Simulation summary

Within PBEsol on HSE06 geometries, the (Sr_Hf + W_Hf) complex in HfZrO₄ (HZO) in Pc (polar orthorhombic phase, Hf and Zr in alternate (001) planes, charge +1, spin 1/2, about C1 symmetry, nucleus: W with 7 O at 1.77 to 2.30 Å, part of the defect, 3.77 Å from the atom with the most spin) (remark: transition-metal guests' couplings missed their lab check; this charge is never the stable one; the PAW potential made test molecules' isotropic parts too large; the isotropic part lacks core polarization) is found to have an isotropic ¹⁸³W hyperfine coupling a of -0.23 MHz.

Within DD-PBE0 on HSE06 geometries, Wᵢ in zinc-blende SiGe (an ordered alloy, charge +1, spin 1/2, about C3v symmetry, nucleus: W with 4 Si at 2.44 to 2.52 Å and 6 Ge at 2.79 to 2.87 Å, part of the defect and with the most spin) (remark: transition-metal guests' couplings missed their lab check; sensitive to the k-mesh; much of the isotropic part may be the PAW potential's error; the PAW potential made test molecules' isotropic parts too large; rough, as it's sensitive to the k-mesh; the orbital term is left out, and may be large; the isotropic part lacks core polarization) is found to have an isotropic ¹⁸³W hyperfine coupling a of -19.7 MHz.